Q: What does SevenNet-0 (machine-learned potential) give for Zr_Ti in Rh5Ti (space group Cmmm, #65) (1-in-6 replacement)?
A: The substitution energy is -0.22 eV.

Q: What does HSE06 hybrid DFT give for the (110) surface plane of Al5Ni4Ru (space group P4/m, #83) (13.6 Å thick)?
A: The computed band gap Eg is 0.00 eV.

Q: What does HSE06 hybrid DFT give for MgCa2PAs (space group Cmc21, #36)?
A: The computed largest eigenvalue gap in the neighborhood of the Fermi level is 2.054 eV and the computed gap between the highest occupied and lowest unoccupied levels is 2.054 eV.

Task: estimate the r2SCAN meta-GGA result for the (11-20) surface of Y3Sc2 (space group R-3m) (6.8 Å film).
Answer: surface energy γ 1.17 J m-2

Task: estimate the DFT-LDA result for the (110) surface of Mn2AlSi (space group P4/mmm) (4.1 Å film).
Answer: N(E) within ~0.2 eV of EF 0.765 states/eV per atom, electron spin polarization in an energy window around EF -51.63 % and largest atomic spin magnetic moment 3.021 Bohr magnetons

Task: estimate the DFT (PBEsol) result for the (110) surface of Zn3Al (space group P4/mmm) (7.8 Å film).
Answer: computed band gap Eg 0.00 eV

Q: What does HISS+SOC give for an isolated sheet of copper(I) iodide (space group P-3m1, #164) (2L)?
A: The computed band gap Eg is 3.35 eV.
When bulk CuI (sphalerite, F-43m) is measured, the band gap is 2.95 eV (298 K, direct).

Q: What does MS-B86bl give for the (11-20) surface plane of Al2InPSb2 (space group P3m1, #156) (6.4 Å thick) (remark: doubtful: it includes the strain energy of another functional's geometry)?
A: The surface energy γ is 0.45 J m-2.

Task: estimate the HSE06 hybrid DFT result for an isolated sheet of cobalt(II) selenide.
Answer: vacuum work function 4.61 eV

Task: estimate the r2SCAN meta-GGA result for the (010) surface plane of ordered In0.2Ga0.8As (space group Cm, #8) (4.1 Å thick).
Answer: electron affinity 3.56 eV

Task: estimate the r²SCAN+rVV10 result for the (010) surface of Cu2ZnSiSSe3 (space group Cm) (15.4 Å film).
Answer: surface energy γ 0.72 J m-2

Task: estimate the r²SCAN+D3(BJ) result for Sn4AuAg11 (space group Pm, #6) (near pair) (remark: doubtful: it includes the strain energy of another functional's geometry).
Answer: pairwise interaction energy ΔE_int (positive = repulsive) 0.047 eV

Q: What does HSE06 hybrid DFT give for neutral V_Ca in Ag2CaSi2 (space group I4/mmm, #139) (25 atoms/cell)?
A: The N(E) within ~0.4 eV of EF is 0.304 states/eV per atom.

Q: What does r2SCAN meta-GGA give for Mn_Cr in PdPt2Cr (space group P4/mmm, #123) (1-in-8 replacement) (remark: doubtful)?
A: The net spin magnetic moment per cell is 25.65 Bohr magnetons.

Task: estimate the MS-B86bl result for Zn_Cu (next to 8 Cu and 4 Ta) in Cu3Ta2 (space group I4/mmm, #139) (1-in-15 replacement).
Answer: N(E) within ~0.4 eV of EF 0.755 states/eV per atom

Q: What does rVV10 give for neutral V_S (site 3 of 6) in PtNbHfS6 (space group P3m1, #156) (36-atom supercell, referenced to the pure elements)?
A: The formation enthalpy is 2.30 eV.

Task: estimate the DFT (PBEsol) result for Y5SiSe5 (space group C2/m).
Answer: compression modulus 66 GPa

Task: estimate the DFT-LDA result for NaAuC2 (space group P4/mmm).
Answer: atomic volume 16.6 A^3/atom

Task: estimate the r2SCAN meta-GGA result for Ca3YHf2As6 (space group C2/m).
Answer: E_f -1.41 eV atom⁻¹

Q: What does HSE06+D3(BJ) give for an isolated sheet of Mo3S2Se4 (space group Cm, #8) (1-layer-thick film) (remark: doubtful)?
A: The ionization potential (IP) is 5.69 eV.

Task: estimate the PET-OMat-S (machine-learned potential) result for ZrInAgTe3 (space group P21/m, #11).
Answer: atomic volume 30.4 A^3/atom

Task: estimate the PET-MAD-S 1.6 (machine-learned potential) result for magnesium boron nitride (space group P4/mmm, #123).
Answer: lowest zone-center optical phonon frequency (negative if imaginary) 157.4 cm-1

Task: estimate the HSE06 hybrid DFT result for the (100) surface of KCdAs (space group P4/nmm) (9.0 Å film).
Answer: ionization potential (IP) 3.46 eV

Q: What does rMS-RPBEl give for Fe3CrTa2 (space group R-3m, #166)?
A: The N(E) within ~0.4 eV of EF is 1.106 states/eV per atom, the electron spin polarization in an energy window around EF is 12.32 % and the largest atomic spin magnetic moment is 1.777 Bohr magnetons.